DFT results

We ran MACE-MPA-0 (machine-learned potential) on Pd₂Co₂Si₃Ge in No. 6 and found that its cell volume per atom is 13.6 Å³/atom.